Crystal & Symmetry & System & Functional & Remark & Result \\
\hline
HfInZr & P4/nmm, No. 129 & -1.2% biaxial strain parallel to (110) & r2SCAN+SOC & - & density of states within about 0.2 eV of the Fermi level 0.815 states/eV per atom \\
BrHILa & R3m, No. 160 & under an applied pressure of 0.5 GPa & SevenNet-l3i5+D3(BJ) (machine-learned potential) & without LO-TO splitting & highest zone-center phonon 1011 cm⁻¹ \\
Bi2O6Sr & P-31m, No. 162 & under an applied pressure of 12 GPa & PBEsol & - & static dielectric constant 13.0 \\
Ba2OSnSr & P4/mmm, No. 123 & - & PBEsol & - & formation energy -1.52 eV per atom \\